First-principles data

- a single Ru adatom on Cu(100) with Pt in a quarter of its top layer: RPBE (remark: the same calculation in r2SCAN+rVV10 missed its lab check on metal adatoms; the adatom is metastable, as it's lower once it enters or rearranges the surface; the added element's arrangement is assumed) adsorption energy from the free atom (negative if bound) -3.337 eV
- Si-substituted GaAs (F-43m, 1.56% Si occupancy on the As site, 3.4×10²⁰ cm⁻³), periodic array of neutral dopants, at the undoped r2SCAN lattice: DFT-r2SCAN (remark: not checked against measurements) computed change in the band gap from the dopants' lattice strain alone 0.004 eV